First-principles data

Formula  Space group  Theory  Volumetric mass density [g/cm^3]  Energy above the convex hull of competing phases [meV per atom]  Cohesive energy per atom [eV atom⁻¹]
ordered Ge0.5Si0.5As  P63/mmc, No. 194  r2SCAN+rVV10  4.46  22  3.81